[PBEsol ΔSCF on HSE06 geometries] commensurately strained Al0.25Ga0.75N on (0001) GaN, Ga atom (bonded to 3 N at 1.93 to 1.94 Å; 2.0 Å from the defect's centre; 4.2 Å into the GaN from the interface at the N face (000-1) of GaN) at an N vacancy (charge +1; 3.6 Å into the GaN from the interface at the N face (000-1) of GaN) in a stack (remark: atoms' shifts narrowly missed their lab check; one small model of the interface; the alloy is an ordered stand-in): core-level Ga 2p binding-energy shift (relative to the same atom without the defect) = 0.51 eV, initial-state part of the Ga 2p shift (relative to the same atom without the defect) = 0.91 eV, final-state (screening) part of the Ga 2p shift (relative to the same atom without the defect) = -0.40 eV
[r2SCAN with HSE06 band edges] Aurivillius-phase SrBi2Ta2O9 (Cmc21), interstitial F, with the pure elements as reservoirs (remark: a lower state may be missing; not checked against measurements): formation energy with Fermi level in mid gap = -1.36 eV, most stable charge with Fermi level in mid gap = -1 e
[HSE06 on r2SCAN geometries] cubic GaAs (No. 216), Cu_Ga at the Ga core of the perfect 60° dislocation, Burgers vector 1/2⟨110⟩, line along ⟨110⟩, glide plane (111), core structure: glide set, with a 5/7 ring and a single period, one defect per 16.0 Å of line (remark: the same calculation in r2SCAN missed its lab check in Si): binding energy to the dislocation (positive if they attract, Fermi level 0.17 eV above the valence band) = 1.53 eV, binding energy to the dislocation (positive if they attract, Fermi level 1.08 eV above the valence band) = 0.75 eV
[hybrid DFT (HSE06)] Ni_ad on the S-terminated surface of free-standing monolayer WSSe (Janus 2H): most stable charge with Fermi level in mid gap = 0.00 e, highest stable charge = 1 e, lowest stable charge = 0.00 e
[hybrid DFT (HSE06)] an O vacancy with added 2 H near the interface of Al2O3 on cation-terminated In0.5Ga0.5As(001), 0.1 Å into the In0.5Ga0.5As from interface 1, the upper cation-terminated (001) face of In0.5Ga0.5As against Al2O3 (remark: one site in one model; the passivant doesn't stay bonded at the defect; this method missed its lab check): isotropic Ga-69 hyperfine coupling of the atom with the most spin (charge state +3) = 2220.9 MHz
[r2SCAN with HSE06 band edges] cubic ordered Ga0.25Al0.75P (No. 215), Ni substituting for Ga (Ni_Ga), an ordered alloy (remark: a charge may not be stable; this method missed its lab check): lowest stable charge = -2 e
[rev-vdW-DF2 on r2SCAN+rVV10 geometries] MgAl2O4 with an amorphous structure, one Ar atom, at one cell's lowest site, centred 2.45 Å from the nearest atom of the undisturbed glass, closest contact Ar to Al 2.56 Å (remark: not checked against measurements; a learned potential made the glass): solution energy (from the free gas, negative if bound) = 1.91 eV
[TASK on r2SCAN geometries] Si3Ge (P-4m2) with Tl on 4.17% of the Si sites (1.5×10²¹ cm⁻³), ordered alloy, periodic array of neutral dopants, site beside 2 Si and 2 Ge, at the undoped r2SCAN lattice, site symmetry mm2, no spin-orbit coupling (remark: the same calculation in HSE06 missed its lab check; another form is close in energy, and other methods may prefer it): optical effective mass along c (undoped host with as many holes in rigid bands) = 0.344 m_e, optical effective mass perpendicular to c (undoped host with as many holes in rigid bands) = 0.343 m_e
[PBEsol ΔSCF on HSE06 geometries] Al2O3 film on the GaN(0001) substrate, Al atom (bonded to 4 O at 1.76 to 1.81 Å; 2.3 Å from the defect's centre; 4.7 Å into the amorphous Al2O3 from the interface at the Ga face (0001) of GaN) at interstitial H (charge +1; 2.6 Å into the amorphous Al2O3 from the interface at the Ga face (0001) of GaN) in a stack (remark: atoms' shifts narrowly missed their lab check; one small model of the interface; the glass has partly ordered; the frozen core made Al's shifts 12% off in test molecules): core-level Al 2p binding-energy shift (relative to the same atom without the defect) = 0.87 eV, initial-state part of the Al 2p shift (relative to the same atom without the defect) = 0.87 eV, final-state (screening) part of the Al 2p shift (relative to the same atom without the defect) = 0.00 eV
[DFT (r2SCAN)] glassy In2O3, In atom (bonded to 6 O; 3.60 Å from the defect) at an O vacancy holding one H (charge +1; as H on metal; the missing O was bonded to 4 In; nearest metals In at 1.9 Å, In at 2.2 Å, In at 2.2 Å, In at 2.7 Å and In at 3.4 Å) (remark: not checked against measurements; a learned potential made the glass; without the cell's charged background, about 0.2 eV higher per unit of positive charge; with the core hole its sign may differ): initial-state In 1s binding-energy shift (relative to its element's mean in the defect-free film) = 0.17 eV, initial-state In 1s binding-energy shift (relative to the same atom without the defect) = 0.14 eV
[LAK on r2SCAN geometries] amorphous In-Ga mixed oxide with a molar In-to-Ga ratio of 1:2, O atom (bonded to 3 Ga; 3.49 Å from the defect) at an O vacancy (charge +2; the missing O was bonded to 2 Ga; nearest metals Ga at 1.9 Å, Ga at 2.7 Å, Ga at 2.8 Å, In at 2.8 Å and Ga at 3.1 Å) (remark: such values missed their lab check; a learned potential made the glass): quadrupole coupling C_Q of ¹⁷O = 3.64 MHz
[hybrid DFT (HSE06)] P≡Ge3 in place of •Ge≡Ge3 near the (001) Ge/HfO2 interface, 0.6 Å into the Ge from interface 2, the lower (001) face of Ge against HfO2 (remark: one site in one model): net spin moment (charge state 0) = 0.00 μB, length of the P atom's shortest bond, to Ge (charge state 0) = 2.361 Å, intrinsic atomic orbital (IAO) charge of the P atom (charge state 0) = -0.17 e